[DFT (r2SCAN)] Sn2Te5 (space group C2/m), (100) facet, thickness t = 17.5 Å: ionization potential (IP) = 4.8 eV
[PET-OMat-S (machine-learned potential)] GaAl2Fe9 (space group Immm): isotropic aggregate V_S = 2.482 km s⁻¹, Debye temperature from elastic constants = 364.3 K
[DFT-PBEsol] RuNb2 (space group I4/mmm), neutral niobium vacancy, Ru-rich limit, 27-atom supercell: E_form = 1.9 eV
[DFT (LDA)] Na5H4F (space group C2/m), (110) surface, 9.5 Å film: computed smallest valence-to-conduction band gap at the same k-point = 2.732 eV
[DFT-PBEsol] Heusler HfNi2Al (space group Fm-3m): density of states within about 0.4 eV of the Fermi energy = 0.663 states/eV per atom
[hybrid DFT (HSE06)] Cd4S3Se (space group Pm): unit-cell parameter a = 6.853 Å, unit-cell parameter b = 4.212 Å, c = 7.299 Å
[DD-r2SCANH] MgCdO2 (space group I-42d), neutral Mg vacancy, 32-atom cell: computed maximum bandgap in the neighbourhood of the Fermi energy = 2.047 eV, computed HOMO-LUMO gap = 2.047 eV, total magnetization of the cell = 2 μ_B, maximum spin magnetic moment on a single atom = 0.505 μ_B
[MACE-MPA-0 (machine-learned potential)] Co3Si (space group P6_3/mmc), indium dopant on a cobalt site, 1 in every 18 substituted: substitution energy E_sub = 1.9 eV
[hybrid DFT (HSE06)] BiAuSr (space group P6_3mc), (11-20) facet, thickness t = 9.6 Å: computed smallest valence-to-conduction band gap at the same k-point = 0.157 eV
[BEEF-vdW] Ga3InZn4La2 (space group P-4m2): density of states within about 0.4 eV of the Fermi energy = 0.315 states/eV per atom
[DFT (LDA)] TiPd2 (space group I4/mmm), (001) surface, 4.3 Å film: computed E_gap = 0.0 eV
[vdW-DF2] Cu4Ni (space group I4/mmm), (101) facet, thickness t = 9.9 Å: WF = 5.0 eV